MoSSe (space group P-6m2) / PBE+D3(BJ) / density: 6.212 g/cm³ / mean distance to the nearest neighbour: 2.464 Å / lattice constant a: 3.210 Å / lattice constant c: 12.40 Å / mean distance from the Mo site to its 6 nearest neighbours: 2.464 Å
CdHgIn2Al2O8 (space group Pm), -2.4% biaxial strain in the (001) plane, other dimensions held / PBE / mean distance to the nearest neighbour: 1.994 Å / shortest distance from In to its first shell of neighbours: 2.147 Å / longest distance from In to its first shell of neighbours: 2.214 Å
LuGaO3 (space group P63/mmc), -3.6% uniaxial strain along [1-100], other dimensions held / PBEsol / mean distance to the nearest neighbour: 1.957 Å / shortest distance from Ga to its first shell of neighbours: 1.898 Å / longest distance from Ga to its first shell of neighbours: 1.943 Å
CdGeO2Br2 (space group Pmm2), at 3 GPa / LDA / density of states within about 0.2 eV of the Fermi level: 0.031 states/eV per atom